DFT results

Crystal; System; Functional; Remark; Result
clean Si(001)-2×1; band of the bend of SiH bonded to Ge and two Si (2 modes per cell) at the reacting site after the step Si2H6(g) → Si2H5* + H* (at the two atoms of one dimer (bare Si and bare Ge)), 2.4 nm² cell; rev-vdW-DF2; "not checked against measurements; the product may have lower forms"; IR intensity per cell with the field normal to the surface 0.3 km/mol
a-SiO₂ terminated by OH at an areal density of 4.1 nm⁻²; band of the umbrella of CH3 bonded to Si (2 modes per cell) at the reacting site after the step O-H* + SiMe3(OEt) → O-SiMe2(OEt)* + CH4, supercell cross-section 1.5 nm²; DFT-PBEsol; "not checked against measurements; one small patch, and a learned potential made the glass; the product may have lower forms"; IR intensity per cell with the field normal to the surface 37 km/mol
a-InGaZnO₄ terminated by OH at an areal density of 6.9 nm⁻²; band of the O-H stretch of OH bonded to Ga (one mode per cell) at the reacting site after the step O-SiH2(NHtBu)* + H2O → O-SiH2(OH)* + tBuNH2 (earlier: SiH2(NHtBu)2 binds at O-H and loses NHtBu as tBuNH2), supercell cross-section 1.2 nm²; r2SCAN+rVV10; "not checked against measurements; one small patch, and a learned potential made the glass; the product may have lower forms"; IR intensity per cell with the field normal to the surface 2.3 km/mol
(0001)-oriented β-Si₃N₄ with 6.0 NH₂ and 6.0 NH surface species per nm²; "band of the Si-N stretch of NH2 bonded to Si (mixed with the antisymmetric Si-N stretch of NH bonded to two Si; 3 modes per cell) at the reacting site after the step N-H* + N-Hf(NH2)3* → (N)2Hf(NH2)2* + NH3 (earlier: HfCl4 binds at N-H and loses Cl as HCl, then NH3 replaces the grafted group's Cl with NH2, releasing HCl (three times)), supercell cross-section 1.5 nm²"; DFT-PBEsol; "not checked against measurements; the product may have lower forms; less sure, as it couples to atoms that were held; rough, from few k-points"; IR band intensity per simulation cell (sum over both field directions parallel to the surface) 660 km/mol